Simulation summary

formula; system; method; remark; Mo-O distance in the transition state (breaking bond) [Å]; magnitude of the transition state's imaginary frequency (rigid slab) [cm-1]; net Bader charge on the adsorbate in the transition state [e]; zero-point correction to the forward barrier [eV]
MoO2I2* → MoOI2* + O* on Mo(321) already carrying 5.4 × 10¹⁴ I adatoms/cm²; 1.11 nm² cell; rev-vdW-DF2; the barrier may be far too high, as the path may not begin at the reactant's lowest pose; 2.55; 82; -1.85; -0.01